Calculated properties

| compound | space group | system | theory | remark | result |
|---|---|---|---|---|---|
| Al(CH₃)Cl₂(ads) → AlCl₂(ads) + CH₃(ads) on Ru(0001) | - | - | rev-vdW-DF2 | this method puts whole depositions too far uphill; a bond is so stretched that an adsorbate may be little more than its pieces | ΔEr (each adsorbed species calculated separately) 0.03 eV |
| clean (101̄0) surface of AlN | - | surface N atom (bonded to 3 Al, and to Ti of the adsorbate; level with the adsorbate-free surface's top heavy atom; one of 2 alike) beside intact adsorbed TiCl4, surface concentration Γ = 1.08 nm⁻² | r2SCAN+rVV10 | partly dissociated, with a bond stretched by over 18% | minimum bond distance r_min(N–Al) 1.88 Å; longest N–Al bond 1.97 Å; length of the N-Ti bond to the adsorbed species 1.94 Å |
| B2 ScAl | - | - | HSE | not checked against measurements | ρλ at constant λ 19.6 ×10⁻¹⁶ Ω m² |
| otherwise clean Si₀.₅Ge₀.₅(001)-2×1 with its in-plane lattice constant fixed to that of Si (strain −2.0%) | - | reaction SiCl3* → SiCl2* + Cl* (decomposition of an adsorbed fragment; the group's Cl moves to a surface Si atom that is two bonds from its site, and its Si atom bonds to a surface Ge atom that is two bonds from its site) at the two atoms of one dimer (Si-SiCl3 and Si-Cl), cell cross-section 2.36 nm² parallel to the surface | RPBE//r2SCAN+rVV10 | r2SCAN+rVV10 missed its lab check on barriers; a state with two lone dangling bonds may have a lower, spin-polarized form; one random arrangement of the alloy; the reference surface relaxed to a lower form | reaction barrier 0.70 eV; reverse activation energy 0.49 eV |
| the gas-phase dissociation MoCl2(OMe) → MoCl2 + OCH3 | - | - | B2GP-PLYP-D3(BJ)//ωB97X-D3(BJ) | not checked against measurements | BDE(0 K) 3.97 eV |
| hexagonal La₂O₃ | - | Mn on the La site, spin state with total moment 2 μB for defect charge +2 and 3 μB for defect charge +1 | HISS + one-dimensional multiphonon theory with HSE06 coupling | one charge is never the lowest (negative U); the carrier changes its orbital on the way; the host also self-traps holes; from an extrapolated curve; such values missed their lab check badly, and real capture can be far faster | direct NMP hole capture cross section, 300 K, charge state +1 3.8e-17 cm² |
| monoclinic HfO₂ | P2₁/c | H interstitial adjacent to the H interstitial, charge +1, spin 1/2, about C1 symmetry, nucleus: Hf with 7 O at 2.03 to 2.28 Å, 3.55 Å from the atom with the most spin | HSE | hardly checked against measurements for such a metal; this charge is never the stable one; the orbital term is left out, and may be large; the isotropic part lacks core polarization | isotropic component of the ¹⁷⁷Hf hyperfine tensor 11.9 MHz; dipolar ¹⁷⁷Hf hyperfine coupling constant T (A∥ = a_iso + 2T) -0.39 MHz |
| am-InGaZnO₄ | - | Ga atom (with a share of the trapped electrons; neighbours O at 1.85, 1.86 and 1.93 Å; nearest metal In at 2.73 Å; 1.71 Å from the defect) at an O vacancy (charge 0; the missing O was bonded to 2 In and 1 Ga; nearest metals In at 1.4 Å, Ga at 1.7 Å, In at 2.2 Å, Ga at 3.7 Å and Ga at 3.7 Å) | r²SCAN | not checked against measurements; a learned potential made the glass; with the core hole its sign may differ | initial-state Ga 1s binding energy relative to the average for gallium in the defect-free film 0.46 eV; change in the atom's initial-state Ga 1s binding energy on introducing the defect 0.49 eV |
| the aqueous reaction HCl + Ge(OH)4 → H2O + GeCl(OH)3 | - | undissociated molecules at 1 mol/L in pure water, no explicit solvent | ωB97M-V/C-PCM//B3LYP-D4 | checked against only a few measurements | G(products) − G(reactants) at 25 °C -21.9 kJ/mol |
| SiO₂ in non-crystalline form | - | reaction Si-O + CH3OH → Si-OCH3 + H-O of one molecule with one Si-O bond, averaged over 3 representative bonds | rev-vdW-DF2 on r2SCAN+rVV10 geometries | the same calculation in r2SCAN+rVV10 missed its lab check on reaction energies; a learned potential made the glass | energy change on reaction, starting from the free gas and the gas-free glass (negative when favoured) 0.53 eV |
| InP | - | Ca on the In site, q = -1, without phonon-carrier scattering | r2SCAN + T-matrix and Boltzmann transport | this method missed its lab check on dopants that give free carriers; the defect's scattering is probably a little low | defect concentration at which κ_latt(300 K) is 10% below its defect-free value 1.7e+18 cm^-3; defect concentration at which κ_latt(300 K) is 50% below its defect-free value 3.1e+19 cm^-3 |
| a free-standing (010) film of 12 cation layers cut from polar orthorhombic (Pca21) Hf0.5Zr0.5O2 | - | polar axis c, Hf and Zr in alternate planes, bare | r2SCAN+rVV10 | not checked against measurements | average metal–oxygen bond distance for surface O bonded to 2 cations 1.98 Å; avg. Bader charge of surface O (CN = 2) -1.23 e; average metal–oxygen bond distance for surface O bonded to 4 cations 2.22 Å; avg. Bader charge of surface O (CN = 4) -1.37 e |
| gaseous Ni(EtCp)F | - | name: (ethylcyclopentadienyl)fluoronickel | binary-encounter-Bethe (BEB) theory on Hartree-Fock orbitals with an ωB97M-V threshold | not checked against measurements; its ionization threshold is unsure; Hartree-Fock's electronic state may differ from DFT's | kiz (Maxwellian, Te = 2 eV) 4.4e-16 m³/s; kiz (Maxwellian, Te = 3 eV) 3.2e-15 m³/s; kiz (Maxwellian, Te = 5 eV) 2e-14 m³/s; kiz (Maxwellian, Te = 10 eV) 1.1e-13 m³/s |
| Cu2O(100) with 5.6 bridging OH per nm² (a model of copper's native oxide) | - | reaction Hf(NMe2)4 → Hf(NMe2)3* + NMe2* (Hf(NMe2)4 = tetrakis(dimethylamido)hafnium) at a full inhibitor layer of butylphosphonic acid (bound by BuPO3H2 + OH* → PC4H10O3* + H2O; 5.6 per nm²), less one molecule per cell,, 1.43 nm² cell | r2SCAN+rVV10 | not checked against measurements; from a constrained structure, not a true saddle; the reference layer relaxed to a lower form | transition-state energy relative to the separated reactants 6.64 eV; energy barrier with respect to the adsorbed state 7.36 eV |
| isolated neutral S–Nb diatomic system | - | lowest-energy electronic solution found, classical scattering integral over the repulsive part of the pair potential, energy as ECM | scalar-relativistic Hartree-Fock | not checked against measurements | cross section for momentum transfer at an energy of 100 eV 3.99 Å²; cross section for momentum transfer at an energy of 300 eV 2.40 Å²; cross section for momentum transfer at an energy of 1000 eV 1.18 Å²; cross section for momentum transfer at an energy of 3000 eV 0.563 Å² |
| bare α-Al₂O₃ (0001) substrate | - | C atom (bonded to 3 H and Pt; one of 3 alike) of intact adsorbed Pt(MeCp)Me3, surface concentration Γ = 0.73 nm⁻² | HSE06 ΔSCF on r2SCAN+rVV10 geometries | not checked against measurements | core-level C 1s binding-energy shift (relative to C bonded to 3 H and Pt in gaseous Pt(MeCp)Me3) 0.15 eV |
| reaction AlH3(N(CH3)3)* → AlH2(N(CH3)3)* + H* on Al/Ni-terminated NiAl(110) precovered with 1.2 acac per nm² | - | 1.64 nm² cell, acac: acetylacetonate | harmonic transition-state theory on RPBE//rev-vdW-DF2 | may be too fast, as any rise to the separated fragments isn't counted | lg(k_fwd/s⁻¹) at 200 °C 11.3; lg(k_fwd/s⁻¹) at 300 °C 11.6; lg(k_fwd/s⁻¹) at 400 °C 11.8; log10 of the reactive sticking coefficient at 300 °C, neglecting site blocking by the layer 0.0 |
| amorphous In-Zn-O with In:Zn = 5:1 | - | In atom (bonded to 5 O; to 6 O without the defect; 2.22 Å from the defect) at an O vacancy (charge +2; the missing O was bonded to 2 In and 1 Zn; nearest metals In at 1.9 Å, Zn at 2.0 Å, In at 2.2 Å, In at 3.0 Å and In at 3.2 Å) | LAK on r2SCAN geometries | such values missed their lab check, which had only other elements; a learned potential made the glass; the structure isn't a minimum in HSE06 | nuclear quadrupole interaction constant C_Q(¹¹⁵In) -304 MHz |
| clean W(110) | - | HfCl4 adsorbed on a full inhibitor layer of hexafluoroacetylacetone (enol) (bound by Hhfac → C5HO2F6* + ½ H2; 2.0 per nm²), 1.48 nm² slab cell, gas phase at 10 Pa | transition-state theory on optB88-vdW//r2SCAN+rVV10 | not checked against measurements; with estimated vibrations | log10(equilibrium coverage) of the molecularly adsorbed species at 250 °C, as a fraction of sites and with reactions neglected -7.9 |
| TiN | Fm3̄m | [011] step on the (100) surface, stepped (7 1̄ 1) surface, 10.4 Å terraces separated by unreconstructed monolayer-high steps, edge termination favored by PBEsol at the middle of the chemical potential range, least coordinated site N with 3 neighbors, 0.5 N atoms per period above the bulk-plus-terrace count | RPBE on rescaled PBEsol geometries | such dipoles came out smaller than the few measured ones | step dipole per period along the edge (positive values lower the work function) -0.633 D |
| Si(111), with one F on each top Si atom | - | etch step (*Si)3SiF + H2O(g) → (*Si)3Si(OH) + HF(g) (H2O replacing F), 1.15 nm² cell | r2SCAN+rVV10 | its k-points omit Γ, so the gap may be too wide | bottom of the slab's unoccupied states relative to vacuum at the end of the step, with any evolved gas removed -5.20 eV |
| gas-phase dissociation HfCl4(thf)⁺ → HfCl3(thf)⁺ + Cl | - | thf: tetrahydrofuran | ωB97M-V//ωB97X-D3(BJ) | not checked against measurements | D(0 K) 0.87 eV |
| antiparallel bilayer of PtSe2 on GaSe sliding from AbbA BaC to AbbA CbA stacking | - | registry given bottom first, anions in caps, strained to a shared lattice constant a | r2SCAN+rVV10 | not checked against measurements | lattice constant 3.719 Å; GaSe layer strain (biaxial) -0.85 %; PtSe₂ layer strain (biaxial) 0.86 %; change in the potential step ΔV = V(vacuum above) − V(vacuum below) -75.8 mV; magnitude of ΔP_2D/2 on switching (out-of-plane dipole per unit area) 0.336 pC/m; interlayer binding energy (in AbbA BaC stacking) 16.48 meV/Å² |
| Pca2₁ Hf₀.₇₅Zr₀.₂₅O₂ with an uncompensated oxygen-vacancy concentration of 4.69% of the O sublattice | - | zero stress, one Hf₂₄Zr₈O₆₁ SQS supercell, coherent switching, oxygen moving across the cation planes, Pbcm pathway | LDA | the same calculation in r2SCAN+rVV10 missed its lab check; real films switch at far lower fields | forward-switching intrinsic Ec, from the steepest gradient of the energy–polarization path 14.9 MV/cm; intrinsic switching field from the maximum slope of the energy path, backward 13.7 MV/cm |
| 180° polarization domain wall on the (010) plane of orthorhombic Hf₀.₉₄₄Ce₀.₀₅₆O₂ (space group No. 29, Pca2_1) | - | tetragonal distortion pattern preserved across the wall, polar layers aligned, single random configuration of 216 sites | PBEsol on r2SCAN+rVV10 geometries | not checked against measurements | domain wall formation energy per unit area 374 mJ/m²; mean barrier for the wall to move one step, held flat (with oxygen staying in its cation tetrahedron) 62 mJ/m² |
| InMe2(OiPr) adsorbed on bare Cu(111) | - | undissociated, 0.67 molecules/nm² | vdW-DF2 | at best metastable, as a reacted form is lower in r2SCAN+rVV10 | closest bonding distance of adsorbate In to surface Cu 2.81 Å |
| gas-phase fragmentation of the NiFCl⁻ anion to NiCl⁻ and atomic fluorine | - | - | ωB97M-V//ωB97X-D3(BJ) | not checked against measurements; a ground state's spin is unsure | D(0 K) 5.86 eV |
| transition state for formation of Sc(SiH₃)Br₂ and SiH₃Br from ScBr₃ and Si₂H₆ by homogeneous vapor-phase silylation | - | reaction path with 2S+1 = 1 | ωB97X-D3(BJ) | - | absolute frequency of the imaginary mode 192 1/cm; scandium–silicon interatomic distance for the additional bond joining the reactants 3.22 Å; MBO(Sc–Si) for the additional bond between reactants 1 and 2 0.17; scandium–hydrogen interatomic distance for the additional bond joining the reactants 2.17 Å; MBO(Sc–H) for the additional bond between reactants 1 and 2 0.22; Hirshfeld charge of the first reactant fragment -0.08 e |
| bixbyite In₂O₃ | - | Sb on the In site, In site with S₆ symmetry, charge state +2, free-carrier scattering neglected, defect concentration 1 × 10²⁰ cm⁻³ | PBEsol (partly with r2SCAN force constants) + T-matrix and Boltzmann transport | the same calculation in r2SCAN missed its lab check on dopants that give free carriers; the defect's scattering is probably a little low | phononic thermal conductivity kph at 200 K 20.6 W/mK; phononic thermal conductivity kph at 400 K 8.91 W/mK; phononic thermal conductivity kph at 600 K 5.95 W/mK |
| Mo | - | vacancy-mediated Re diffusion on the Mo sublattice, path: the lowest for long-range travel | r²SCAN | a rival form or path lies close; the same calculation in PBEsol missed its lab check | lowest principal value of the elastic dipole difference, saddle point minus orientation-averaged ground state (positive = expansive) -1.7 eV; intermediate principal component of the activation elastic dipole, saddle point minus orientation-averaged ground state (positive if it expands the crystal) 1.6 eV; ΔP_max, largest principal elastic dipole of the transition state after subtracting the orientation-averaged ground-state dipole (positive for dilatation of the crystal) 1.6 eV |
| gas-phase reaction AlMeCl2(NHMe2) → AlMeCl2 + HNMe2 | - | - | a collision-limit estimate on ωB97M(2)//PBE0-D3(BJ) | not checked against measurements | log₁₀ of the upper-bound high-pressure-limit rate coefficient in s⁻¹ at 200 °C 1.4; log₁₀ of the upper-bound high-pressure-limit rate coefficient in s⁻¹ at 300 °C 4.4; log₁₀ of the upper-bound high-pressure-limit rate coefficient in s⁻¹ at 400 °C 6.4 |
| gaseous IrF | - | - | ωB97M-V//PBE0-D3(BJ) | spin-orbit coupling is treated only roughly | ground-state spin multiplicity, M = 2S + 1 3 |